Q: What does r2SCAN+rVV10 give for GaHPo (Cm)?
A: The ΔH_f is -0.1 eV atom⁻¹.

Task: estimate the r2SCAN result for V3PdS6 (P-1, #2).
Answer: bulk modulus B_0 65 GPa

Q: What does r2SCAN give for PdHfSi (Pnma, #62)?
A: The modulus of rigidity is 101 GPa, the tensile modulus is 256 GPa, the Poisson's ratio is 0.26, the mass density is 10.8 g cm⁻³, the bulk modulus B is 181 GPa and the universal anisotropy index (5G_V/G_R + K_V/K_R − 6) is 0.20.

Q: What does r2SCAN give for 193Ir Mössbauer spectroscopy of IrTcHf2 (Fm-3m, #225)?
A: The Ir Mössbauer isomer shift with respect to iridium metal is 1.20 mm/s and the electric quadrupole splitting at the iridium nucleus is 0.00 mm/s.

Q: What does r2SCAN+rVV10 give for CoRb2S2 (Ibam, #72)?
A: The average electron effective mass is 11.00 mₑ.

Q: What does r2SCAN+U shifted to the HSE06 gap give for FeNa3O3 (P21/c, #14)?
A: The long-wavelength refractive index is 1.74, the electronic part of the relative permittivity (ε_el) is 3.03, the 589 nm refractive index is 1.79, the Δn(λ → ∞) is 0.050, the birefringence value (Δn) at λ = 589 nm is 0.054 and the constringence is 19.

Task: estimate the r2SCAN result for YNiRhGe2 (P4/nmm).
Answer: Fermi-level density of states 0.33 per eV per atom

Task: estimate the r2SCAN+rVV10 shifted to the HSE06 gap result for C28H24O4 (P-1, #2).
Answer: E_onset (direct absorption, α = 1/μm) 3.11 eV, calculated absorption onset energy minus bandgap 0.04 eV, E_onset (direct absorption, α = 10/μm) 3.11 eV, direct contribution to the absorption coefficient at 589 nm 0.00 per μm and photovoltaic efficiency limit of a 0.5 μm film from direct optical transitions 2.8 %

Q: What does r2SCAN give for Ti3CrRh2 (Cmmm) (remark: metallic, and in good metals electrons carry most of the heat)?
A: The B/G is 2.36, the compressional wave velocity is 6.35 km s⁻¹, the S-wave velocity V_S is 3.31 km s⁻¹, the average sound speed v_avg is 3.70 km s⁻¹, the Debye temperature is 454 K and the minimum lattice contribution to the thermal conductivity is 1.2 W/mK.

Task: estimate the r2SCAN result for MoNpBaO6 (P312, #149).
Answer: electron effective mass in the ab plane 16 mₑ and electron effective mass along c 4.2 mₑ

Task: estimate the r2SCAN+U result for kieserite-type MnSeO4·H2O.
Answer: occupation n_3d per Mn atom 5.1, occupied Mn 3d band centre relative to the VBM -2.17 eV, occupation n_1s per H atom 0.4, occupied H 1s band centre relative to the VBM -8.47 eV, occupation n_4p per Se atom 1.4 and occupied Se 4p band centre relative to the VBM -6.80 eV

Task: estimate the r2SCAN result for Sc3O7P (R3m, #160).
Answer: band gap pressure coefficient 29.2 meV/GPa, calculated V(dE_g/dV) -3.53 eV, calculated a_V (lowest direct gap) -4.08 eV and bulk modulus B 121 GPa

Q: What does r2SCAN give for Rh4MgCu2S8 (R-3m, #166)?
A: The C11 is 178 GPa, the C12 is 74.1 GPa, the C13 is 76.7 GPa, the C33 is 234 GPa, the C44 is 45.2 GPa and the C14 is -4.2 GPa.

Task: estimate the r2SCAN shifted to the HSE06 gap result for TiZnAc2O6 (P4mm, #99).
Answer: long-wavelength refractive index 2.13, electronic part of the relative permittivity (ε_el) 4.55, 589 nm refractive index 2.18, Δn(λ → ∞) 0.064, birefringence value (Δn) at λ = 589 nm 0.070 and constringence 36

Task: estimate the r2SCAN result for α-VLi7N4.
Answer: average electron effective mass 1.90 mₑ

Task: estimate the r2SCAN+rVV10 result for Th2CeCs3Se6 (C2/m, #12).
Answer: ΔH_f -1.9 eV atom⁻¹